Simulation summary

K2CoNiF6 (Fm-3m, #225)
functional: PBE+U
E_form: -2.68 eV/atom

Cd2BiCl (R-3m)
functional: PW91
theoretical electronic band gap: 0.00 eV

Li2VNbO6 (R-3, #148), on the lattice of Li2TaNbO6
functional: PBE
remark: doubtful
directional harmonic mean hole mass ⟨1/mh*⟩⁻¹: 2.576 m_e

V3MoO6 (R3, #146)
functional: PBEsol
volume per atom: 9.7 Å^3/atom

Ru4Ge3Si (R3, #146), -2.25% biaxial strain in the (0001) plane
functional: SevenNet-0+D3(BJ) (machine-learned potential)
strain-induced change in total energy: 10.29 meV per atom
mean in-plane stress σ∥ (positive = tensile): -5.519 GPa

Ta (Fm-3m, #225)
functional: PBEsol
density of states within about 0.2 eV of the Fermi energy: 1.203 states/eV per atom
average band velocity magnitude at EF: 5.704 10⁵ m/s
structural energy difference ΔE relative to the bcc phase: 261.0 meV per atom

ZrSi3O8 (P2/m, #10)
functional: PBE
lowest optical phonon frequency at Γ (imaginary shown as negative): 139.1 cm-1

Ga4P2AsSb (R3m, #160), on the lattice of In4P2AsSb
functional: PBE+D3(BJ)
theoretical electronic band gap: 0.00 eV

Sc2PCl3 (P4/mmm), +3% uniaxial strain along [110]
functional: PW91
theoretical electronic band gap: 0.00 eV

NaLiTa2S6 (Cmmm, #65)
functional: TPSS
volume per atom: 20.4 Å^3/atom

ZrSi2O6 (C222, #21), +1.2% biaxial strain in the (001) plane
functional: LDA
strain-induced change in total energy: 1.299 meV per atom
mean in-plane stress σ∥ (positive = tensile): 1.138 GPa

α-HgS, -1.5% biaxial strain in the (10-10) plane
functional: GW (G0W0 from PBE)
theoretical electronic band gap: 1.87 eV
measured: unstrained HgS (P3121): band gap 2.0 eV (red form)

HfZrN2 (P-6m2, #187), +1.2% uniaxial strain along [0001]
functional: PBE
lattice constant a: 3.165 Å
unit cell dimension c: 5.536 Å
density ρ: 10.30 g cm⁻³
average nearest-neighbour interatomic distance: 2.285 Å
minimum first-shell coordination distance d_min of N: 2.278 Å
longest N–X distance (X = first-shell neighbor): 2.306 Å

HfTiVN3 (P-3m1, #164), P-3m1 order with 33% unlike pairs
functional: r²SCAN
E_form: -1.69 eV/atom

NaBaHfBiO6 (F-43m), -1.5% uniaxial strain along [110]
functional: PBE
theoretical minimum direct band gap: 1.276 eV

HfTi3O8 (P2/m), -0.5% biaxial strain in the (100) plane
functional: LDA
volume per atom: 10.6 Å^3/atom

AgPO3 (R3m, #160)
functional: PBEsol
remark: doubtful
unit cell dimension c: 7.884 Å

Nb6Mn16Ge7 (Fm-3m, #225)
functional: PBE
E_form: -0.16 eV/atom

Pb2SSe (P4/nmm, #129), +1.5% biaxial strain in the (001) plane
functional: LDA
strain-induced change in total energy: 5.566 meV per atom
mean in-plane stress σ∥ (positive = tensile): 2.181 GPa

Sr5Co2MnO10 (Cm, #8)
functional: r²SCAN
highest spin moment of any atom: 3.250 μ_B

TlBiS2 (R-3m)
functional: PBE
theoretical electronic band gap: 0.48 eV
measured: band gap 0.4 eV

Ga2CS (P3m1, #156)
functional: PET-OMAD-S (machine-learned potential)
E_form: -0.06 eV/atom

ilmenite-type ZnGeO3 (R-3, #148)
functional: r2SCAN+D3(BJ)
theoretical electronic band gap: 2.71 eV

AsPSeTe2 (R3m)
functional: r2SCAN0
theoretical minimum direct band gap: 1.210 eV